Calculated properties

With GGA-PBE, we obtain for orthorhombic NaMnAsO4 (#62) (remark: not the ground state) a net magnetic moment of 0.71 μB per atom.